{"compound": "InAl3As4", "space_group": "P-43m", "system": "interstitial Cu, an ordered alloy", "method": "DFT-HSE06", "remark": "a lower state may be missing; less sure for a partly filled d or f shell; a charge may not be stable; this method missed its lab check", "transition level above valence band (+1/0) [eV]": 2.07, "transition level below conduction band (+1/0) [eV]": 0.08, "transition level above valence band (0/-1) [eV]": 2.10, "transition level below conduction band (0/-1) [eV]": 0.05}
{"compound": "cubic gallium aluminum arsenide Ga7AlAs8", "space_group": "F-43m", "system": "O on the As site, site 16e of an ordered alloy, neighbours 1×Al and 3×Ga, ⟨d⟩ = 2.45 Å", "method": "r2SCAN with HSE06 band edges", "remark": "this method missed its lab check on levels", "zero phonon line (hole capture at charge -1) [eV]": 0.86}
{"compound": "the reaction SiH2Cl2* → SiHCl2* + H* on Ni/Si-terminated NiSi(111) precovered with 0.6 iPr-dad per nm²", "system": "1.54 nm² cell, iPr-dad: 1,4-diisopropyl-1,4-diazabutadiene", "method": "r2SCAN+rVV10//rev-vdW-DF2", "remark": "not checked against measurements", "reaction energy (each species adsorbed separately) [eV]": -1.60}
{"compound": "Zr on the Cu site at the (112)[1-10] symmetric tilt grain boundary in θ-CuAl2", "system": "segregation site: most compressed Cu, boundary area per solute atom = 0.83 nm²", "method": "DFT-r2SCAN", "remark": "not checked against measurements", "segregation energy from a substitutional site in bulk CuAl2 (negative if bound) [eV]": -1.00}
{"compound": "HfO2(-111) (monoclinic, clean surface)", "system": "band of the antisymmetric Hf-O stretch of O bonded to four Hf (one mode per cell) at the reacting site after the step HfCl3* → HfCl2* + Cl* (earlier: HfCl4 dissociates at its bond to Cl), 1.3 nm² surface cell", "method": "r2SCAN+rVV10", "remark": "the product may have lower forms", "mean length of the stretching bonds [Å]": 2.104, "Cartesian force constant between the bond's two atoms (along the bond) [eV/Å²]": 7.5}
{"compound": "amorphous mixed oxide of indium, gallium and zinc in the atomic proportions 10:1:1", "system": "O atom (bonded to 3 In; 3.83 Å from the defect) at interstitial H (charge -1; as a hydroxyl; nearest metals Ga at 2.7 Å, Zn at 2.7 Å, In at 2.8 Å, In at 3.0 Å and In at 3.2 Å)", "method": "HSE06 on r2SCAN geometries", "remark": "such values missed their lab check; a learned potential made the glass; it may ionize in a larger cell; metals trap two of the electrons, and in HSE06 such forms are almost never as stable as charge +1; includes a lasting rearrangement of the glass; the sign means little, as η is near 1", "quadrupole coupling C_Q of ¹⁷O [MHz]": 5.11}
{"compound": "β-Si3N4(0001) covered with NH2 (6.0 nm⁻²) and NH (6.0 nm⁻²)", "system": "band of the wag of NH2 bonded to Hf and Si (the 2nd highest in wavenumber of 3 such; one mode per cell) at the reacting site before the step N-H* + N-HfCl3* → (N)2HfCl2* + HCl (earlier: HfCl4 binds at N-H and loses Cl as HCl), 1.5 nm² surface cell", "method": "DFT-PBEsol", "remark": "not checked against measurements", "infrared intensity (per cell, field normal to the surface) [km/mol]": 2.3}
{"compound": "a-In-Zn-O (cation ratio In:Zn = 1:3)", "system": "Zn atom (bonded to 4 O at 1.94 to 2.05 Å) (the higher in coupling of 2 such), pristine structure from quench run 5", "method": "HSE06 on r2SCAN geometries", "remark": "such values missed their lab check; a learned potential made the glass", "quadrupole coupling C_Q of ⁶⁷Zn [MHz]": 15.5}
{"compound": "O penetration into Ru(10-11)", "system": "initial state: most stable surface site, final state: most stable subsurface site down to 2.15 Å, moving atom: the most weakly adsorbed of 7 O per cell (10.6 nm⁻²), others remain adsorbed", "method": "BEEF-vdW on rescaled rev-vdW-DF2 geometries", "remark": "not checked against measurements", "overall barrier (without zero-point energy) [eV]": 2.40}
{"compound": "tetragonal SrTiO3", "space_group": "I4/mcm", "system": "vanadium (V, which isn't a vacancy) on Ti's site, charge +1, atom: Ti with 6 O at 1.85 to 2.15 Å, 3.9 Å from the defect", "method": "DFT-r2SCAN", "Bader charge of Ti (ground state) [e]": 2.28, "change in the Bader charge of Ti (from the perfect crystal) [e]": -0.01}
{"compound": "amorphous Hf0.5Zr0.5O2/amorphous SiO2 heterostructure", "system": "Si atom (bonded to 4 O at 1.58 to 1.70 Å; 2.3 Å from the defect's centre; 0.9 Å into the amorphous SiO2 from the interface) at interstitial H (charge +1; 1.7 Å into the amorphous SiO2 from the interface) in a stack", "method": "PBEsol ΔSCF on HSE06 geometries", "remark": "atoms' shifts narrowly missed their lab check; one small model of the interface; the frozen core made Si's shifts 12% too large in test molecules", "core-level Si 2p binding-energy shift (relative to the mean line inside the amorphous SiO2 without the defect) [eV]": -0.10, "initial-state part of the Si 2p shift (relative to the mean line inside the amorphous SiO2 without the defect) [eV]": 0.29, "final-state (screening) part of the Si 2p shift (relative to the mean line inside the amorphous SiO2 without the defect) [eV]": -0.39}
{"compound": "tetragonal niobium nitride Nb4N3", "space_group": "I4/mmm", "system": "V dissolved, rich limits from the elemental reference phases or the onset of spontaneous vacancy formation, neglecting secondary compound phases", "method": "PBEsol on r2SCAN geometries", "remark": "the same calculation in r2SCAN missed its lab check", "equilibrium activation energy of diffusion by Nb vacancies, from its most stable site (Nb-rich) [eV]": 5.38, "equilibrium activation energy of diffusion by Nb vacancies, from its most stable site (N-rich) [eV]": 3.35}
{"compound": "amorphous mixed oxide of indium, gallium and zinc in the atomic proportions 3:1:1", "system": "Zn atom (bonded to 4 O; 2.77 Å from the defect) at an O vacancy with one H 4.0 Å away (charge -1; as H on metal; the missing O was bonded to 2 In and 2 Zn; the metals nearest to the vacant site are Ga at 1.6 Å, In at 1.6 Å, Zn at 2.1 Å, Ga at 3.2 Å and Zn at 3.4 Å)", "method": "DFT-r2SCAN", "remark": "not checked against measurements; a learned potential made the glass; it may ionize in a larger cell; metals trap two of the electrons, and in HSE06 such forms are almost never as stable as charge +1; without the cell's charged background, about 0.2 eV higher per unit of positive charge; with the core hole its sign may differ", "initial-state Zn 1s binding-energy shift (relative to its element's mean in the defect-free film) [eV]": -0.30, "initial-state Zn 1s binding-energy shift (relative to the same atom without the defect) [eV]": -0.22}
{"compound": "Ga2O3 in the amorphous phase", "system": "O atom (neighbours Ga at 1.83 Å (which has 4 O), Ga at 1.85 Å (4 O), Ga at 1.86 Å (5 O); 2.79 Å from the defect) at an O vacancy (charge +2; the missing O was bonded to 2 Ga; nearest metals Ga at 2.5 Å, Ga at 2.9 Å, Ga at 3.2 Å, Ga at 3.4 Å and Ga at 3.6 Å)", "method": "r2SCAN with a full core hole", "remark": "such values missed their lab check; a learned potential made the glass; includes a lasting rearrangement of the glass", "shift of the onset of the O K-edge absorption (relative to the same atom without the defect) [eV]": 0.27, "shift of the centroid of the O K-edge absorption (relative to the same atom without the defect) [eV]": -0.23}
{"compound": "CHCHCHCHCHC on the (111) surface of platinum", "method": "rev-vdW-DF2", "net Bader charge on the adsorbate [e]": -0.18, "work function change on adsorption (one adsorbate per 1.29 nm²) [eV]": -0.98, "highest harmonic wavenumber of the adsorbate [cm-1]": 3029}
{"compound": "substrate-free TiO2 film (tetragonal rutile, P42/mnm) with (110) orientation and 6 layers of cations", "system": "2×1 cell, bare, 1 Zr_Ti per 38 Å² cell, dopants in the outermost cation layer", "method": "r2SCAN+rVV10", "remark": "not checked against measurements; the k-mesh can miss a band edge", "ionisation energy (face near the dopants) [eV]": 7.32, "ionisation energy (far face) [eV]": 7.65, "electron affinity (face near the dopants) [eV]": 5.01, "electron affinity (far face) [eV]": 5.33, "computed band gap (counting any surface states) [eV]": 2.31}
{"compound": "amorphous In-Zn oxide (In:Zn = 5:1)", "system": "O atom (bonded to 3 In and 1 Zn; 2.30 Å from the defect) at an O vacancy (charge +2; the missing O was bonded to 3 In and 1 Zn; nearest metals Zn at 2.1 Å, In at 2.4 Å, In at 2.5 Å, In at 2.6 Å and In at 3.1 Å)", "method": "DFT-r2SCAN", "remark": "such values missed their lab check; a learned potential made the glass", "quadrupole coupling C_Q of ¹⁷O [MHz]": 2.40, "field-gradient asymmetry η": 0.66}
{"compound": "substitutional Zn at the Mo site 2.3 Å below the Mo/Si-terminated (110) surface of tetragonal MoSi2", "method": "r2SCAN+rVV10 on rescaled rev-vdW-DF2 geometries", "remark": "the same calculation in rev-vdW-DF2 missed its lab check on pure metals", "substitution energy (Zn taken from solid Zn, Mo returned to solid Mo) [eV]": 3.73, "segregation energy (from the like site 4.6 Å deep, negative if this site is favored) [eV]": -0.29}
{"compound": "clean ZrN(100) surface", "system": "ordered monolayer of the carboxylic acid C9H18O2 (R-COOH → RCOO* + ½ H2, R = octyl), 1-molecule cell, 4.77 molecules/nm²", "method": "r2SCAN+rVV10 on rev-vdW-DF2 geometries", "remark": "not checked against measurements", "reaction energy per molecule (from the uncoated surface and the gas, negative if favourable) [eV]": -3.77, "work function of the uncoated surface [eV]": 2.28}
{"compound": "layered hexagonal ZnO co-doped with 25 cat% Li and 25 cat% Ga, held flat", "system": "zero pressure, one Zn24Li12Ga12O48 SQS", "method": "r2SCAN+rVV10", "volume per cation site [Å³]": 21.52, "c/a ratio": 1.270}
{"compound": "α-cristobalite SiO2(101) surface with 4.9 single silanol groups/nm²", "system": "reaction O-SiCl3* + N2H4 → O-SiCl2(NHNH2)* + HCl (co-reactant's ligand exchange; following O-H* + SiCl4 → O-SiCl3* + HCl; the grafted Si is bonded to one O of the surface), cell area 1.63 nm²", "method": "transition-state theory on HSE06-D3(BJ)//r2SCAN+rVV10 with a CCSD(T) cluster correction", "remark": "r2SCAN+rVV10 missed its lab check on barriers; a lower path may exist; the products lie above the transition state", "log10 of the rate constant of crossing the barrier in s⁻¹ (from the adsorbed state, 400 °C)": 6.5}
{"compound": "amorphous ZrO2/amorphous Al2O3 heterostructure", "system": "O atom (bonded to 3 Al at 1.75 to 1.87 Å; 3.7 Å from the defect's centre; 1.7 Å into the amorphous Al2O3 from the interface) at an O vacancy (charge 0; 3.0 Å into the amorphous Al2O3 from the interface) in a stack", "method": "PBEsol ΔSCF on HSE06 geometries", "remark": "atoms' shifts narrowly missed their lab check; one small model of the interface; includes this model's interface dipole", "core-level O 1s binding-energy shift (relative to the mean line inside the amorphous ZrO2 without the defect) [eV]": 1.07, "initial-state part of the O 1s shift (relative to the mean line inside the amorphous ZrO2 without the defect) [eV]": -0.04, "final-state (screening) part of the O 1s shift (relative to the mean line inside the amorphous ZrO2 without the defect) [eV]": 1.11}
{"compound": "HfZrO4", "space_group": "Pc", "system": "W on Hf's site next to Y on Zr's site, polar orthorhombic phase, Hf and Zr in alternate (001) planes, charge -1, spin 1, about C1 symmetry, nucleus: Hf with 7 O at 2.05 to 2.24 Å, 3.52 Å from the atom with the most spin", "method": "PBEsol on HSE06 geometries", "remark": "hardly checked against measurements for such a metal; the isotropic part lacks core polarization", "isotropic ¹⁷⁷Hf hyperfine coupling a [MHz]": 5.87, "axial ¹⁷⁷Hf hyperfine coupling b (A∥ = a + 2b) [MHz]": 0.37}
{"compound": "a Ga vacancy near the interface of Al2SiO5 on GaN(0001)", "system": "3.5 Å into the GaN from interface 1, the Ga face, (0001), of GaN against Al2SiO5", "method": "DFT-r2SCAN", "remark": "one site in one model; the same calculation in HSE06 missed its lab check", "transition level above valence band of GaN (-2/-3) [eV]": 1.93}